Computed values

PBE run on hexagonal LaY6Pd3 (P63mc) finished: density = 5.96 g/cm³, energy above competing phases = 31 meV/atom, cohesive energy = 4.58 eV/atom, states at Fermi level = 1.60 per eV per atom
r²SCAN run on tetragonal RbCuF3 (I4/mcm) finished: density = 4.81 g/cm³, energy above competing phases = -47 meV/atom, cohesive energy = 3.84 eV/atom
r²SCAN run on cubic Cs3SbO4 (P-43m) finished: density = 4.36 g/cm³, energy above competing phases = 88 meV/atom, cohesive energy = 3.62 eV/atom
PBE run on trigonal Y4Bi2Se3 (P-3m1) finished: density = 5.87 g/cm³, energy above competing phases = 112 meV/atom, cohesive energy = 4.66 eV/atom, states at Fermi level = 0.16 per eV per atom
PBE run on monoclinic CeZrV2Ge2 (P21/m) finished: density = 7.33 g/cm³, energy above competing phases = 42 meV/atom, cohesive energy = 5.35 eV/atom, states at Fermi level = 1.04 per eV per atom
r2SCAN+U run on monoclinic NiMn2Cl6 (P2/m) finished: density = 3.25 g/cm³, energy above competing phases = 38 meV/atom
r2SCAN+rVV10 run on BaCo2Sb2 (I4/mmm) finished: density = 7.36 g/cm³, energy above competing phases = 180 meV/atom, cohesive energy = 3.93 eV/atom, states at Fermi level = 0.50 per eV per atom
PBEsol run on hexagonal AlNb3O6 (P63/mcm) finished: density = 6.18 g/cm³